crystal; space group; system; method; remark; formation energy [eV]
monoclinic Sr₆AgIn; C2/m, No. 12; neutral H at an interstitial site, 32-atom cell, from the pure elements; MACE-MPA-0 (machine-learned potential); -; -0.77
InGa2AsSb2; Pm; neutral As vacancy (next to 4 Ga), 24-atom cell, from the pure elements; r²SCAN+D3(BJ)-ATM; -; 3.05
cubic Na₃NbSe₄; I-43m, No. 217; neutral Na vacancy, 32-atom cell, from the pure elements; GGA-PBEsol; -; 2.58
LaGaGe; P3m1; neutral Ge vacancy, 24-atom cell, from the pure elements; MS2; doubtful: it includes the strain energy of another functional's geometry; 1.83
tetragonal Ta₄W₃; I4/mmm, No. 139; neutral W-on-Ta antisite defect (next to 9 Ta and 5 W), 35-atom cell, W-rich; GGA-PBEsol; -; -0.27
ZrTi2AgN; P4/mmm; neutral Ti-on-Ag antisite, 30-atom cell, from the pure elements; HSE; doubtful: it includes the strain energy of another functional's geometry; -0.14
cubic Ba₂MgSeO₆; Fm-3m, No. 225; neutral Mg vacancy, 40-atom cell, from the pure elements; BLYP; doubtful: it includes the strain energy of another functional's geometry; 6.52
monoclinic HfSTe; P2₁/m, No. 11; neutral Cu at an interstitial site, 24-atom cell, from the pure elements; r²SCAN+D3(BJ)+SOC; doubtful: it includes the strain energy of another functional's geometry; 0.95
Mo4SSe3Te4; P1; neutral Te vacancy (site 4 of 4), 24-atom cell, from the pure elements; rev-vdW-DF2; doubtful: it includes the strain energy of another functional's geometry; 1.91
Mg2CdZnTe4; Amm2; neutral Cd-on-Zn antisite, 48-atom cell, from the pure elements; r²SCAN; -; -0.15
Fe3Co2Pt3Ni4; Pm; neutral Co vacancy (next to 4 Fe, 2 Ni and 6 Pt), 24-atom cell, from the pure elements; MACE-MPA-0 (machine-learned potential); -; 1.16
Pt5SSe4Te5; P3m1; neutral Cu interstitial, 45-atom cell, from the pure elements; PET-OMat-S (machine-learned potential); doubtful: it includes the strain energy of another functional's geometry; 1.02
monoclinic InGaPSb; Cm, No. 8; neutral In vacancy (next to 1 P and 3 Sb), 36-atom cell, from the pure elements; r²SCAN+D4+SOC; doubtful: it includes the strain energy of another functional's geometry; 2.37
Cr2S3Se; P3m1; neutral Se-on-Cr antisite (next to 3 S and 3 Se), 24-atom cell, from the pure elements; MACE-MPA-0 (machine-learned potential); doubtful: it includes the strain energy of another functional's geometry; 4.43
monoclinic GaAl₃As₂P₂; Pm, No. 6; neutral As vacancy (next to 4 Al), 32-atom cell, from the pure elements; GGA-PBEsol; -; 3.81
orthorhombic ZrGaAl; Pnma, No. 62; neutral Al-on-Zr antisite defect, 24-atom cell, from the pure elements; r²SCAN; -; 3.12
cubic V₁₅Al; Pm-3m, No. 221; neutral vanadium vacancy (site 2 of 4), 32-atom cell, V-rich; HSE; doubtful: it includes the strain energy of another functional's geometry; 2.32
orthorhombic Cu₁₄ZnSn; Amm2, No. 38; neutral Cu vacancy (site 1 of 7), 48-atom cell, from the pure elements; r²SCAN; -; 1.25
vacancy-ordered double perovskite Cs2TeBr6; Fm-3m; neutral Br vacancy, 36-atom cell, from the pure elements; GGA-PBEsol; -; 1.70
cubic LaAuCu₄; F-43m, No. 216; neutral Cu-on-Au antisite defect, 24-atom cell, from the pure elements; r²SCAN; -; 1.08
monoclinic ordered Ge₀.₄₃₇₅Si₀.₅₆₂₅; Cm, No. 8; neutral Si vacancy (site 7 of 9), 48-atom cell, Ge-rich; LAK; doubtful: it includes the strain energy of another functional's geometry; 4.26
tetragonal YSc₂AlC; P4/mmm, No. 123; neutral native Al interstitial, 30-atom cell, from the pure elements; BEEF-vdW; doubtful: it includes the strain energy of another functional's geometry; 1.04
monoclinic In₃Ga₄P₅As₂; Cm, No. 8; neutral Ga-on-P antisite defect (site 2 of 5), 42-atom cell, from the pure elements; vdW-DF3-opt2; doubtful: it includes the strain energy of another functional's geometry; 1.86
NbWRuCo5; Pmm2; neutral Co vacancy (site 2 of 5), 32-atom cell, from the pure elements; PET-OMat-S (machine-learned potential); -; 1.99